Computed values

| compound | system | functional | remark | energy of the segregated solute minus that of the solute on a substitutional site in bulk Ru [eV] |
|---|---|---|---|---|
| Ti at the (11-21)[1-100] symmetric tilt grain boundary in hcp Ru | substituting for Ru on the boundary plane, one solute atom per 0.84 nm² | r2SCAN meta-GGA | this method missed its lab check | -0.33 |